{"formula": "CsSmTiS4", "sg": "P2_1/m", "xc": "r2SCAN+rVV10", "size of the Ti NMR quadrupolar coupling C_Q [MHz]": 18.8, "highest zero-field quadrupole resonance frequency of the Ti nuclei [MHz]": 3.88}
{"formula": "NaLiCu2O4", "sg": "Cm", "xc": "r2SCAN meta-GGA", "size of the Li NMR quadrupolar coupling C_Q [MHz]": 0.193, "highest zero-field quadrupole resonance frequency of the Li nuclei [MHz]": 0.108}
{"formula": "NaBi", "sg": "P4/mmm", "xc": "r2SCAN+rVV10", "size of the Bi NMR quadrupolar coupling C_Q [MHz]": 795, "highest zero-field quadrupole resonance frequency of the Bi nuclei [MHz]": 132}
{"formula": "Zr3Ti3N", "sg": "Fd-3m", "xc": "r2SCAN meta-GGA", "size of the N NMR quadrupolar coupling C_Q [MHz]": 0.229, "highest zero-field quadrupole resonance frequency of the N nuclei [MHz]": 0.172}
{"formula": "Ta6MnGa2", "sg": "P-62m", "xc": "r2SCAN meta-GGA", "size of the Ga NMR quadrupolar coupling C_Q [MHz]": 28.6, "highest zero-field quadrupole resonance frequency of the Ga nuclei [MHz]": 14.3}
{"formula": "Y5GeAs4", "sg": "I4/m", "xc": "r2SCAN meta-GGA", "size of the As NMR quadrupolar coupling C_Q [MHz]": 4.21, "highest zero-field quadrupole resonance frequency of the As nuclei [MHz]": 2.36}
{"formula": "CaBeO2", "sg": "P3121", "xc": "r2SCAN meta-GGA", "size of the Be NMR quadrupolar coupling C_Q [MHz]": 0.423, "highest zero-field quadrupole resonance frequency of the Be nuclei [MHz]": 0.213, "EFG tensor eigenvalue V_zz for O [×10²¹ V/m²]": 2.95, "asymmetry parameter η of the O EFG tensor": 0.28, "size of the O NMR quadrupolar coupling C_Q [MHz]": 1.82, "highest zero-field quadrupole resonance frequency of the O nuclei [MHz]": 0.539}
{"formula": "RbK3Zn4Cl12", "sg": "R32", "xc": "r2SCAN+rVV10", "size of the K NMR quadrupolar coupling C_Q [MHz]": 0.334, "highest zero-field quadrupole resonance frequency of the K nuclei [MHz]": 0.190}
{"formula": "TiIrZn2", "sg": "Pmmn", "xc": "r2SCAN meta-GGA", "size of the Zn NMR quadrupolar coupling C_Q [MHz]": 9.14, "highest zero-field quadrupole resonance frequency of the Zn nuclei [MHz]": 2.62}
{"formula": "SrCuZn2F8", "sg": "Cmmm", "xc": "r2SCAN+U", "size of the Cu NMR quadrupolar coupling C_Q [MHz]": 147, "highest zero-field quadrupole resonance frequency of the Cu nuclei [MHz]": 73.7, "EFG tensor eigenvalue V_zz for Zn [×10²¹ V/m²]": 2.46, "asymmetry parameter η of the Zn EFG tensor": 0.39, "size of the Zn NMR quadrupolar coupling C_Q [MHz]": 7.26, "highest zero-field quadrupole resonance frequency of the Zn nuclei [MHz]": 2.12}
{"formula": "RbYbS2", "sg": "R-3m", "xc": "r2SCAN+rVV10", "size of the S NMR quadrupolar coupling C_Q [MHz]": 2.75, "highest zero-field quadrupole resonance frequency of the S nuclei [MHz]": 1.38}
{"formula": "LaNi3CuZn", "sg": "P2/m", "xc": "r2SCAN meta-GGA", "size of the Cu NMR quadrupolar coupling C_Q [MHz]": 29.0, "highest zero-field quadrupole resonance frequency of the Cu nuclei [MHz]": 15.4, "EFG tensor eigenvalue V_zz for Zn [×10²¹ V/m²]": 6.76, "asymmetry parameter η of the Zn EFG tensor": 0.69, "size of the Zn NMR quadrupolar coupling C_Q [MHz]": 19.9, "highest zero-field quadrupole resonance frequency of the Zn nuclei [MHz]": 5.55}
{"formula": "gamma-ZrH", "xc": "r2SCAN meta-GGA", "size of the H NMR quadrupolar coupling C_Q [MHz]": 0.0063, "highest zero-field quadrupole resonance frequency of the H nuclei [MHz]": 0.0047}
{"formula": "CaCm2S4", "sg": "I-42d", "xc": "r2SCAN meta-GGA", "size of the S NMR quadrupolar coupling C_Q [MHz]": 2.72, "highest zero-field quadrupole resonance frequency of the S nuclei [MHz]": 1.53}
{"formula": "C20H22B2N2O14", "sg": "P-1", "xc": "r2SCAN+rVV10", "size of the N NMR quadrupolar coupling C_Q [MHz]": 1.10, "highest zero-field quadrupole resonance frequency of the N nuclei [MHz]": 1.05}
{"formula": "Ti2Nb3Mo2", "sg": "C2/m", "xc": "r2SCAN meta-GGA", "size of the Mo NMR quadrupolar coupling C_Q [MHz]": 2.28, "highest zero-field quadrupole resonance frequency of the Mo nuclei [MHz]": 0.671}
{"formula": "Ag3GeI2F6", "sg": "C2/m", "xc": "r2SCAN meta-GGA", "size of the I NMR quadrupolar coupling C_Q [MHz]": 507, "highest zero-field quadrupole resonance frequency of the I nuclei [MHz]": 151}
{"formula": "La2CrB10", "sg": "Pbam", "xc": "r2SCAN meta-GGA", "size of the Cr NMR quadrupolar coupling C_Q [MHz]": 14.9, "highest zero-field quadrupole resonance frequency of the Cr nuclei [MHz]": 7.48}
{"formula": "La8Ge3Te4S", "sg": "R-3m", "xc": "r2SCAN+rVV10", "size of the S NMR quadrupolar coupling C_Q [MHz]": 0.669, "highest zero-field quadrupole resonance frequency of the S nuclei [MHz]": 0.335}
{"formula": "Hf3Zn2Al", "sg": "P4/mmm", "xc": "r2SCAN meta-GGA", "size of the Al NMR quadrupolar coupling C_Q [MHz]": 7.65, "highest zero-field quadrupole resonance frequency of the Al nuclei [MHz]": 2.30}
{"formula": "KH2PO2", "sg": "C2/c", "xc": "r2SCAN meta-GGA", "size of the H NMR quadrupolar coupling C_Q [MHz]": 0.111, "highest zero-field quadrupole resonance frequency of the H nuclei [MHz]": 0.085, "EFG tensor eigenvalue V_zz for P [×10²¹ V/m²]": -1.43, "asymmetry parameter η of the P EFG tensor": 0.11, "EFG tensor eigenvalue V_zz for O [×10²¹ V/m²]": 7.26, "asymmetry parameter η of the O EFG tensor": 0.20}
{"formula": "CaNiAl2", "sg": "Cmcm", "xc": "r2SCAN meta-GGA", "size of the Ni NMR quadrupolar coupling C_Q [MHz]": 8.63, "highest zero-field quadrupole resonance frequency of the Ni nuclei [MHz]": 4.71, "EFG tensor eigenvalue V_zz for Al [×10²¹ V/m²]": 2.73, "asymmetry parameter η of the Al EFG tensor": 0.07, "size of the Al NMR quadrupolar coupling C_Q [MHz]": 9.69, "highest zero-field quadrupole resonance frequency of the Al nuclei [MHz]": 2.90}
{"formula": "Cs2RbAu3", "sg": "P4/mmm", "xc": "r2SCAN meta-GGA", "size of the Rb NMR quadrupolar coupling C_Q [MHz]": 4.57, "highest zero-field quadrupole resonance frequency of the Rb nuclei [MHz]": 2.29}
{"formula": "VI2·2H2O", "sg": "P-1", "xc": "r2SCAN+U+rVV10", "size of the O NMR quadrupolar coupling C_Q [MHz]": 9.47, "highest zero-field quadrupole resonance frequency of the O nuclei [MHz]": 2.65, "EFG tensor eigenvalue V_zz for I [×10²¹ V/m²]": -13.5, "asymmetry parameter η of the I EFG tensor": 0.30, "size of the I NMR quadrupolar coupling C_Q [MHz]": 225, "highest zero-field quadrupole resonance frequency of the I nuclei [MHz]": 66.2}
{"formula": "TiVMoZn", "sg": "P4mm", "xc": "r2SCAN meta-GGA", "size of the V NMR quadrupolar coupling C_Q [MHz]": 0.208, "highest zero-field quadrupole resonance frequency of the V nuclei [MHz]": 0.045, "EFG tensor eigenvalue V_zz for Mo [×10²¹ V/m²]": 5.59, "asymmetry parameter η of the Mo EFG tensor": 0.00, "size of the Mo NMR quadrupolar coupling C_Q [MHz]": 2.97, "highest zero-field quadrupole resonance frequency of the Mo nuclei [MHz]": 0.892}
{"formula": "CsK3Cu2As2", "sg": "Pm", "xc": "r2SCAN+rVV10", "size of the Cu NMR quadrupolar coupling C_Q [MHz]": 48.9, "highest zero-field quadrupole resonance frequency of the Cu nuclei [MHz]": 24.5}
{"formula": "TaCu2Zn", "sg": "P4mm", "xc": "r2SCAN meta-GGA", "size of the Zn NMR quadrupolar coupling C_Q [MHz]": 5.21, "highest zero-field quadrupole resonance frequency of the Zn nuclei [MHz]": 1.56}
{"formula": "Cs2Au2GeS4", "sg": "Fddd", "xc": "r2SCAN+rVV10", "size of the Ge NMR quadrupolar coupling C_Q [MHz]": 5.99, "highest zero-field quadrupole resonance frequency of the Ge nuclei [MHz]": 0.995, "EFG tensor eigenvalue V_zz for S [×10²¹ V/m²]": -14.1, "asymmetry parameter η of the S EFG tensor": 0.80, "size of the S NMR quadrupolar coupling C_Q [MHz]": 23.7, "highest zero-field quadrupole resonance frequency of the S nuclei [MHz]": 13.0}
{"formula": "CdPdTeO6", "sg": "P-31c", "xc": "r2SCAN meta-GGA", "size of the O NMR quadrupolar coupling C_Q [MHz]": 8.79, "highest zero-field quadrupole resonance frequency of the O nuclei [MHz]": 2.57}
{"formula": "Ca2NiRuSn4", "sg": "Amm2", "xc": "r2SCAN meta-GGA", "size of the Ru NMR quadrupolar coupling C_Q [MHz]": 43.6, "highest zero-field quadrupole resonance frequency of the Ru nuclei [MHz]": 11.7}
{"formula": "RbCr4TiSe8", "sg": "C2/m", "xc": "r2SCAN meta-GGA", "size of the Ti NMR quadrupolar coupling C_Q [MHz]": 21.7, "highest zero-field quadrupole resonance frequency of the Ti nuclei [MHz]": 4.56}
{"formula": "BaNpTcO6", "sg": "P312", "xc": "r2SCAN+U", "size of the Tc NMR quadrupolar coupling C_Q [MHz]": 1.26, "highest zero-field quadrupole resonance frequency of the Tc nuclei [MHz]": 0.210, "EFG tensor eigenvalue V_zz for O [×10²¹ V/m²]": 3.90, "asymmetry parameter η of the O EFG tensor": 0.94, "size of the O NMR quadrupolar coupling C_Q [MHz]": 2.41, "highest zero-field quadrupole resonance frequency of the O nuclei [MHz]": 0.644}